HSE06 (partly with r2SCAN force constants) + T-matrix and Boltzmann transport predicts that a substitutional titanium impurity at the gallium site (Ti<sub>Ga</sub>) in ZnInGaO<sub>4</sub> (IGZO) (R3m) (ordered model, charge +1, no free-carrier scattering, 1e20 defects/cm³) (remark: the same calculation in r2SCAN missed its lab check on dopants that give free carriers; the defect's scattering is probably a little low; the real, disordered material conducts heat much less well) has an average phonon-defect scattering rate at 0.5 THz due to force-constant changes only of 0.0040 ns⁻¹, an average phonon-defect scattering rate at 1 THz due to force-constant changes only of 0.056 ns⁻¹, an average phonon-defect scattering rate at 1.5 THz due to force-constant changes only of 0.26 ns⁻¹, an average phonon-defect scattering rate at 2 THz due to force-constant changes only of 0.84 ns⁻¹, an average phonon-defect scattering rate at 3 THz due to force-constant changes only of 24 ns⁻¹ and an average phonon-defect scattering rate at 4 THz due to force-constant changes only of 16 ns⁻¹.

r2SCAN + T-matrix and Boltzmann transport predicts that a substitutional phosphorus impurity at the nitrogen site (P<sub>N</sub>) in beta-trisilicon tetranitride (P6<sub>3</sub>/m) (6h N site, charge +1, 1 unpaired electron, no free-carrier scattering, 1e20 defects/cm³) (remark: this method missed its lab check on dopants that give free carriers; the defect's scattering is probably a little low; leaves out scattering by the defect's spin or reorientation; this method makes the pure crystal's conductivity far too high) has an average phonon-defect scattering rate at 2 THz due to force-constant changes only of 2.0 ns⁻¹, an average phonon-defect scattering rate at 3 THz due to force-constant changes only of 56 ns⁻¹, an average phonon-defect scattering rate at 4 THz due to force-constant changes only of 180 ns⁻¹, an average phonon-defect scattering rate at 6 THz due to force-constant changes only of 110 ns⁻¹, an average phonon-defect scattering rate at 8 THz due to force-constant changes only of 120 ns⁻¹ and an average phonon-defect scattering rate at 12 THz due to force-constant changes only of 110 ns⁻¹.

PBEsol (partly with r2SCAN force constants) + T-matrix and Boltzmann transport gives P on N's site in BN (F-43m) (neutral, 1e20 defects/cm³) (remark: the same calculation in r2SCAN missed its lab check) an average phonon-defect scattering rate at 3 THz due to force-constant changes only of 0.020 ns⁻¹, an average phonon-defect scattering rate at 4 THz due to force-constant changes only of 0.065 ns⁻¹, an average phonon-defect scattering rate at 6 THz due to force-constant changes only of 0.38 ns⁻¹, an average phonon-defect scattering rate at 8 THz due to force-constant changes only of 1.4 ns⁻¹, an average phonon-defect scattering rate at 12 THz due to force-constant changes only of 11 ns⁻¹ and an average phonon-defect scattering rate at 16 THz due to force-constant changes only of 53 ns⁻¹.

r2SCAN + T-matrix and Boltzmann transport gives Co on C's site in C (Fd-3m) (charge +1, no free-carrier scattering, 1e20 defects/cm³) (remark: this method missed its lab check on dopants that give free carriers) an average phonon-defect scattering rate at 4 THz due to force-constant changes only of 0.14 ns⁻¹, an average phonon-defect scattering rate at 6 THz due to force-constant changes only of 0.74 ns⁻¹, an average phonon-defect scattering rate at 8 THz due to force-constant changes only of 2.6 ns⁻¹, an average phonon-defect scattering rate at 12 THz due to force-constant changes only of 30 ns⁻¹, an average phonon-defect scattering rate at 16 THz due to force-constant changes only of 160 ns⁻¹ and an average phonon-defect scattering rate at 24 THz due to force-constant changes only of 90 ns⁻¹.

r2SCAN + T-matrix and Boltzmann transport predicts that a substitutional tin impurity at the gallium site (Sn<sub>Ga</sub>) in ZB gallium monoarsenide (charge +1, no free-carrier scattering, 1e20 defects/cm³) (remark: this method missed its lab check on dopants that give free carriers; the defect's scattering is probably a little low) has an average phonon-defect scattering rate at 0.5 THz due to force-constant changes only of 0.0013 ns⁻¹, an average phonon-defect scattering rate at 1 THz due to force-constant changes only of 0.029 ns⁻¹, an average phonon-defect scattering rate at 1.5 THz due to force-constant changes only of 0.24 ns⁻¹, an average phonon-defect scattering rate at 2 THz due to force-constant changes only of 2.3 ns⁻¹, an average phonon-defect scattering rate at 3 THz due to force-constant changes only of 4.5 ns⁻¹ and an average phonon-defect scattering rate at 4 THz due to force-constant changes only of 0.23 ns⁻¹.

HSE06 (partly with r2SCAN force constants) + T-matrix and Boltzmann transport predicts that V on Si's site in 4H-SiC (P63mc) (4H polytype, quasi-cubic (k) Si site, charge -1, 2 unpaired electrons, no free-carrier scattering, 1e20 defects/cm³) (remark: the same calculation in r2SCAN missed its lab check on dopants that give free carriers; the defect's scattering is probably a little low; leaves out scattering by the defect's spin or reorientation; from a small supercell, whose images affect the defect strongly) has an average phonon-defect scattering rate at 2 THz due to force-constant changes only of 0.14 ns⁻¹, an average phonon-defect scattering rate at 3 THz due to force-constant changes only of 0.76 ns⁻¹, an average phonon-defect scattering rate at 4 THz due to force-constant changes only of 2.8 ns⁻¹, an average phonon-defect scattering rate at 6 THz due to force-constant changes only of 54 ns⁻¹, an average phonon-defect scattering rate at 8 THz due to force-constant changes only of 120 ns⁻¹ and an average phonon-defect scattering rate at 12 THz due to force-constant changes only of 44 ns⁻¹.

PBEsol (partly with r2SCAN force constants) + T-matrix and Boltzmann transport predicts that a substitutional vanadium impurity at the aluminum site in wurtzite aluminium nitride (P6<sub>3</sub>mc) (neutral, 2 unpaired electrons, 1e20 defects/cm³) (remark: the same calculation in r2SCAN missed its lab check; leaves out scattering by the defect's spin or reorientation) has an average phonon-defect scattering rate at 2 THz due to force-constant changes only of 0.31 ns⁻¹, an average phonon-defect scattering rate at 3 THz due to force-constant changes only of 1.9 ns⁻¹, an average phonon-defect scattering rate at 4 THz due to force-constant changes only of 11 ns⁻¹, an average phonon-defect scattering rate at 6 THz due to force-constant changes only of 60 ns⁻¹, an average phonon-defect scattering rate at 8 THz due to force-constant changes only of 47 ns⁻¹ and an average phonon-defect scattering rate at 12 THz due to force-constant changes only of 23 ns⁻¹.

PBEsol (partly with r2SCAN force constants) + T-matrix and Boltzmann transport gives a substitutional fluorine impurity at the oxygen site (F<sub>O</sub>) in sapphire (aluminium oxide) (charge -1, F relaxed off the site, like an interstitial beside a vacancy, no free-carrier scattering, 1e20 defects/cm³) (remark: the same calculation in r2SCAN missed its lab check on dopants that give free carriers; the defect's scattering is probably a little low) an average phonon-defect scattering rate at 2 THz due to force-constant changes only of 12 ns⁻¹, an average phonon-defect scattering rate at 3 THz due to force-constant changes only of 300 ns⁻¹, an average phonon-defect scattering rate at 4 THz due to force-constant changes only of 190 ns⁻¹, an average phonon-defect scattering rate at 6 THz due to force-constant changes only of 160 ns⁻¹, an average phonon-defect scattering rate at 8 THz due to force-constant changes only of 140 ns⁻¹ and an average phonon-defect scattering rate at 12 THz due to force-constant changes only of 170 ns⁻¹.

r2SCAN + T-matrix and Boltzmann transport gives a substitutional tungsten impurity at the gallium site (W<sub>Ga</sub>) in zinc-blende gallium monophosphide (charge +1, 2 unpaired electrons, no free-carrier scattering, 1e20 defects/cm³) (remark: this method missed its lab check on dopants that give free carriers; the defect's scattering is probably a little low; leaves out scattering by the defect's spin or reorientation) an average phonon-defect scattering rate at 0.5 THz due to force-constant changes only of 0.0046 ns⁻¹, an average phonon-defect scattering rate at 1 THz due to force-constant changes only of 0.086 ns⁻¹, an average phonon-defect scattering rate at 1.5 THz due to force-constant changes only of 0.58 ns⁻¹, an average phonon-defect scattering rate at 2 THz due to force-constant changes only of 2.7 ns⁻¹ and an average phonon-defect scattering rate at 3 THz due to force-constant changes only of 22 ns⁻¹.

PBEsol (partly with r2SCAN force constants) + T-matrix and Boltzmann transport gives a substitutional fluorine impurity at the phosphorus site (F<sub>P</sub>) in zinc-blende indium monophosphide (F-43m) (neutral, F relaxed off the site, like an interstitial beside a vacancy, 1e20 defects/cm³) (remark: the same calculation in r2SCAN missed its lab check; rough, as an atom is too loosely held to be harmonic) an average phonon-defect scattering rate at 0.5 THz due to force-constant changes only of 0.67 ns⁻¹, an average phonon-defect scattering rate at 1 THz due to force-constant changes only of 75 ns⁻¹, an average phonon-defect scattering rate at 1.5 THz due to force-constant changes only of 69 ns⁻¹, an average phonon-defect scattering rate at 2 THz due to force-constant changes only of 71 ns⁻¹ and an average phonon-defect scattering rate at 3 THz due to force-constant changes only of 180 ns⁻¹.

PBEsol (partly with r2SCAN force constants) + T-matrix and Boltzmann transport predicts that a substitutional tungsten impurity at the gallium site (W<sub>Ga</sub>) in β-gallia (octahedral Ga site, charge +3, no free-carrier scattering, 1e20 defects/cm³) (remark: the same calculation in r2SCAN missed its lab check on dopants that give free carriers; the defect's scattering is probably a little low; the change in the bonds probably reaches beyond the atoms calculated; the longest shear waves are probably too slow) has an average phonon-defect scattering rate at 1 THz due to force-constant changes only of 16 ns⁻¹.

HSE06 (partly with r2SCAN force constants) + T-matrix and Boltzmann transport gives ruthenium on a lattice site (Ru<sub>Ge</sub>) in alpha-germanium (neutral, 1e20 defects/cm³) (remark: the same calculation in r2SCAN missed its lab check; from a small supercell, whose images affect the defect strongly) an average phonon-defect scattering rate at 0.5 THz due to force-constant changes only of 0.0082 ns⁻¹, an average phonon-defect scattering rate at 1 THz due to force-constant changes only of 0.16 ns⁻¹, an average phonon-defect scattering rate at 1.5 THz due to force-constant changes only of 1.2 ns⁻¹, an average phonon-defect scattering rate at 2 THz due to force-constant changes only of 20 ns⁻¹, an average phonon-defect scattering rate at 3 THz due to force-constant changes only of 43 ns⁻¹ and an average phonon-defect scattering rate at 4 THz due to force-constant changes only of 11 ns⁻¹.